DFT results

Task: estimate the RPBE on r2SCAN+rVV10 geometries result for single Cs atom on freestanding 1H-phase MoTe$_2$ monolayer with two Te vacancies on opposite faces at nearest sites (remark: the same calculation in r2SCAN+rVV10 missed its lab check).
Answer: E$_{ads}$ at the most favorable site, referenced to the isolated atom, positive for binding 1.83 eV, E$_{TS}$ (through-sheet penetration, free atom = 0) 0.73 eV, energy of the lowest-energy site referenced to the adatom on the pristine sheet -0.88 eV and energy at the through-sheet saddle point with respect to an adatom on the defect-free sheet 1.68 eV

Q: What does PBEsol on rescaled r2SCAN geometries give for the C-H pair (C off-centre on a vacant Ni site and interstitial H) in NiSi in Pnma (MnP type structure, 96-site supercell, 2.57 Å apart, sharing 1 host neighbour, C beside 4 Si and 1 Ni, H beside 2 Ni and 2 Si) (remark: not checked against measurements; may include binding to the vacancy beside C; the interaction reaches far, so further shells and periodic images may matter)?
A: The E$_b$ (positive if bound) is 0.034 eV.

Q: What does RPBE-D3(0) on r2SCAN+rVV10 geometries give for one Si atom on free-standing monolayer h-BN with a six-atom hole (one ring) whose 6 rim atoms each carry one H (remark: barely checked against measurements; a lower state that displaces an atom of the sheet isn't counted)?
A: The adsorption energy E$_{ads}$ at the most favourable site (referenced to the free atom, positive means bound) is 1.03 eV and the energy of the deepest site relative to adsorption on the pristine sheet is -0.37 eV.

Q: What does r2SCAN give for the Zr-F pair (Zr on Cu's site and F on Cu's site) in Cu in Fm-3m (108-site supercell, 2.05 Å apart, on lattice sites 2.53 Å apart, sharing 4 host neighbours) (remark: this method missed its lab check on indium's pairs in Cu and Ag; the interaction reaches far, so further shells and periodic images may matter)?
A: The E$_b$ (positive if bound) is 0.987 eV.

Task: estimate the RPBE on rescaled r2SCAN geometries result for the interstitial-interstitial C–O complex in Ru (ruthenium metal) in P6$_3$/mmc, No. 194 (96-site supercell, C–O distance 4.14 Å, no shared host neighbors, C coordinated by 6 Ru and O by 4 Ru) (remark: not checked against measurements; may not be converged with the cell's size).
Answer: E$_b$ (positive if bound) 0.025 eV

Q: What does r2SCAN give for interstitial O paired with Si substituting for Al in RuAl (ruthenium aluminide) in Pm-3m, No. 221 (CsCl structure type, 108 lattice sites, pair separation 1.74 Å, no common host nearest neighbours, O with 1 Al and 4 Ru nearest neighbours) (remark: not checked against measurements)?
A: The E$_b$ (positive if bound) is -0.395 eV.

Q: What does RPBE-D3(0) on r2SCAN+rVV10 geometries give for free-standing graphene with a Stone-Wales defect and one H atom (remark: barely checked against measurements)?
A: The adsorption energy E$_{ads}$ at the most favourable site (referenced to the free atom, positive means bound) is 1.87 eV, the relative energy at the most stable site, ½ H$_2$ reference is 0.41 eV and the energy of the deepest site relative to adsorption on the pristine sheet is -1.04 eV.

Q: What does PBEsol on rescaled r2SCAN geometries give for interstitial H paired with Mn substituting for Co in Co (cobalt) in Fm-3m, No. 225 (108-atom host supercell) (remark: not checked against measurements)?
A: The E$_b$ of the most stable configuration found (E$_b$ > 0 for attraction) is 0.064 eV.

Q: What does HSE06+rVV10 on r2SCAN+rVV10 geometries give for one Pb atom on suspended single-layer 1H-MoSe$_2$ with two adjacent Se2 double vacancies, each an empty column (remark: the same calculation in r2SCAN+rVV10 missed its lab check)?
A: The E$_{ads}$ at the most favorable site, referenced to the isolated atom, positive for binding is 3.86 eV, the E$_{TS}$ (through-sheet penetration, free atom = 0) is -2.49 eV, the energy of the lowest-energy site referenced to the adatom on the pristine sheet is -2.79 eV and the energy at the through-sheet saddle point with respect to an adatom on the defect-free sheet is -1.42 eV.

Task: estimate the r2SCAN result for the Al-O pair (Al on W's site and interstitial O) in W in Im-3m (108-site supercell, 4.28 Å apart, sharing 1 host neighbour, O beside 4 W) (remark: not checked against measurements; the interaction reaches far, so further shells and periodic images may matter).
Answer: E$_b$ (positive if bound) 0.003 eV

Q: What does r2SCAN give for the Cl-O pair (Cl on Rh's site and interstitial O) in Rh in Fm-3m (108-site supercell, 3.10 Å apart, sharing no host neighbours, O beside 4 Rh) (remark: not checked against measurements; the interaction reaches far, so further shells and periodic images may matter)?
A: The E$_b$ (positive if bound) is 0.308 eV.

Q: What does RPBE on rescaled r2SCAN geometries give for the H-H pair (interstitial H) in Al in Fm-3m (108-site supercell, 3.61 Å apart, sharing 1 host neighbour, each H beside 4 Al) (remark: not checked against measurements)?
A: The E$_b$ (positive if bound) is -0.021 eV.

Q: What does rev-vdW-DF2 on r2SCAN+rVV10 geometries give for one P atom on free-standing monolayer h-BN with a four-atom hole (one N and its three neighbours) (remark: barely checked against measurements)?
A: The adsorption energy E$_{ads}$ at the most favourable site (referenced to the free atom, positive means bound) is 7.51 eV.

Task: estimate the r2SCAN+rVV10 result for one Mn atom on suspended single-layer 1H-MoSe$_2$ with two adjacent Se2 double vacancies, each an empty column (remark: this method missed its lab check).
Answer: E$_{ads}$ at the most favorable site, referenced to the isolated atom, positive for binding 3.69 eV, energy at the most stable site relative to bulk Mn -0.24 eV and energy of the lowest-energy site referenced to the adatom on the pristine sheet -2.81 eV

Task: estimate the RPBE on r2SCAN+rVV10 geometries result for isolated Ca atom on defective free-standing ML InSe (one V_Se, upper face) (remark: the same calculation in r2SCAN+rVV10 missed its lab check; a lower state that displaces an atom of the sheet isn't counted).
Answer: E$_{ads}$ at the most favorable site, referenced to the isolated atom, positive for binding 2.44 eV and energy of the lowest-energy site referenced to the adatom on the pristine sheet -1.50 eV

Q: What does r2SCAN+rVV10 give for one Nb atom on free-standing monolayer 1T-ZrS2 with two S vacancies, one in each face and as close as they can be (remark: this method missed its lab check; includes a lasting relaxation of the sheet; the empty opening is metastable)?
A: The E$_{ads}$ at the most favorable site, referenced to the isolated atom, positive for binding is 5.34 eV, the E$_{TS}$ (through-sheet penetration, free atom = 0) is -3.69 eV, the energy at the most stable site relative to bulk Nb is 1.43 eV, the energy relative to bulk Nb at the transition state for passing through is 3.07 eV, the energy of the lowest-energy site referenced to the adatom on the pristine sheet is -0.34 eV and the energy at the through-sheet saddle point with respect to an adatom on the defect-free sheet is 1.31 eV.

Task: estimate the rev-vdW-DF2 on r2SCAN+rVV10 geometries result for single Cs atom on freestanding 1T-PtSe$_2$ monolayer with two Se vacancies at nearest sites on opposite faces (remark: the same calculation in r2SCAN+rVV10 missed its lab check).
Answer: E$_{ads}$ at the most favorable site, referenced to the isolated atom, positive for binding 3.04 eV, E$_{TS}$ (through-sheet penetration, free atom = 0) 0.52 eV, energy of the lowest-energy site referenced to the adatom on the pristine sheet -1.09 eV and energy at the through-sheet saddle point with respect to an adatom on the defect-free sheet 2.46 eV

Q: What does r2SCAN give for the N-P pair (interstitial N and P on Mo's site) in Mo in Im-3m (108-site supercell, 1.73 Å apart, sharing no host neighbours, N beside 5 Mo) (remark: not checked against measurements; the interaction reaches far, so further shells and periodic images may matter)?
A: The E$_b$ (positive if bound) is 0.705 eV.

Q: What does RPBE on rescaled r2SCAN geometries give for interstitial O paired with Ta substituting for Nb in Nb (niobium metal) in Im-3m, No. 229 (separated by 2.24 Å, 4 host atoms adjacent to both, 5 Nb around O, 108-site supercell) (remark: not checked against measurements)?
A: The E$_b$ (positive if bound) is -0.069 eV.

Q: What does HSE06-D3(BJ) on r2SCAN+rVV10 geometries give for one F atom on free-standing graphene with a hole left by removing the six carbons of one ring (remark: barely checked against measurements)?
A: The adsorption energy E$_{ads}$ at the most favourable site (referenced to the free atom, positive means bound) is 5.29 eV, the relative energy at the most stable site, ½ F$_2$ reference is -4.53 eV and the energy of the deepest site relative to adsorption on the pristine sheet is -4.05 eV.

Task: estimate the r2SCAN+rVV10 result for one O atom on free-standing graphene with a divacancy whose 4 rim atoms are replaced by O (remark: barely checked against measurements; a lower site may be missing).
Answer: adsorption energy E$_{ads}$ at the most favourable site (referenced to the free atom, positive means bound) 3.46 eV, relative energy at the most stable site, ½ O$_2$ reference -0.66 eV and energy of the deepest site relative to adsorption on the pristine sheet -1.67 eV

Task: estimate the RPBE on r2SCAN+rVV10 geometries result for one Sc atom on suspended single-layer 1H-MoSe$_2$ with two adjacent Se2 double vacancies, each an empty column (remark: the same calculation in r2SCAN+rVV10 missed its lab check).
Answer: E$_{ads}$ at the most favorable site, referenced to the isolated atom, positive for binding 4.82 eV, E$_{TS}$ (through-sheet penetration, free atom = 0) -3.27 eV, energy of the lowest-energy site referenced to the adatom on the pristine sheet -3.52 eV and energy at the through-sheet saddle point with respect to an adatom on the defect-free sheet -1.97 eV

Task: estimate the HSE06+rVV10 on r2SCAN+rVV10 geometries result for single Re atom on free-standing monolayer 1H-WSe$_2$ with a V_WSe3 vacancy complex (one W and three neighbouring Se, cut from the upper face) (remark: the same calculation in r2SCAN+rVV10 missed its lab check).
Answer: E$_{ads}$ at the most favorable site, referenced to the isolated atom, positive for binding 7.71 eV and energy of the lowest-energy site referenced to the adatom on the pristine sheet -7.15 eV

Q: What does RPBE on r2SCAN+rVV10 geometries give for one Zr atom on free-standing monolayer 1H-MoSe2 with a vacancy of one Mo and all its six Se neighbours (remark: the same calculation in r2SCAN+rVV10 missed its lab check; includes a lasting relaxation of the sheet; the empty opening is metastable)?
A: The E$_{ads}$ at the most favorable site, referenced to the isolated atom, positive for binding is 8.54 eV, the E$_{TS}$ (through-sheet penetration, free atom = 0) is -8.33 eV, the energy of the lowest-energy site referenced to the adatom on the pristine sheet is -6.66 eV and the energy at the through-sheet saddle point with respect to an adatom on the defect-free sheet is -6.45 eV.

Task: estimate the RPBE on rescaled r2SCAN geometries result for Ru on one Ni site paired with O displaced from the center of a second, vacant Ni site in NiAl (nickel monoaluminide) in Pm-3m, No. 221 (CsCl-type, supercell with 108 lattice sites, 4.04 Å apart after relaxation, sites 2.86 Å apart in the perfect lattice, no host neighbours in common, O next to 4 Al and 1 Ni atoms) (remark: not checked against measurements; may include binding to the vacancy beside O).
Answer: E$_b$ (positive if bound) -0.001 eV

Task: estimate the RPBE on rev-vdW-DF2 geometries result for single Pb atom on unsupported 1H-phase TaS$_2$ monolayer with one substitutional O at an upper-face S site (remark: the same calculation in r2SCAN+rVV10 missed its lab check).
Answer: E$_{ads}$ at the most favorable site, referenced to the isolated atom, positive for binding 2.98 eV, E$_{TS}$ (through-sheet penetration, free atom = 0) 2.17 eV, energy of the lowest-energy site referenced to the adatom on the pristine sheet 0.01 eV and energy at the through-sheet saddle point with respect to an adatom on the defect-free sheet 5.16 eV

Q: What does r2SCAN+rVV10 give for single Cs atom on suspended h-BN monolayer with a tetravacancy centred on one N whose 6 edge atoms are each terminated by one H (remark: this method missed its lab check)?
A: The E$_{ads}$ at the most favorable site, referenced to the isolated atom, positive for binding is 0.36 eV, the E$_{TS}$ (through-sheet penetration, free atom = 0) is 2.31 eV, the energy at the most stable site relative to bulk Cs is 0.41 eV, the energy relative to bulk Cs at the transition state for passing through is 3.09 eV, the energy of the lowest-energy site referenced to the adatom on the pristine sheet is -0.08 eV and the energy at the through-sheet saddle point with respect to an adatom on the defect-free sheet is 2.59 eV.